Simulation summary

We ran Boltzmann equation in the hybrid HSE06, with Li's mass set to 1 on cubic LiZnP in F-43m (temperature: 300, mass of: Li, mass: 1.0) and found that its κ_C/(κ_P + κ_C) at T = 300 K (phonon BTE, HSE06, mass substitution on one element) is 1.00 %, its relative contribution of four-phonon processes to the scattering of heat-carrying modes at 300 K, from the HSE06 Boltzmann transport equation with the atomic mass of one element modified is 10.0 %, its Λ_50% of κ_L accumulation (300 K, BTE, HSE06, one element's mass changed) is 143.7 nm, its lattice thermal conductivity along the a axis at 300 K from the Boltzmann transport equation using HSE06, with the mass of one element altered is 13.12 W m⁻¹ K⁻¹, its κ_ph,b (300 K, HSE06 BTE, modified mass for one atomic species) is 13.12 W m⁻¹ K⁻¹ and its c-axis κ_L at 300 K (HSE06, phonon BTE, one element's mass modified) is 13.12 W m⁻¹ K⁻¹.